CuInSiTe4 (I-4, tetragonal) by PBEsol+D3(BJ) -> cell volume per atom 29 Å³ per atom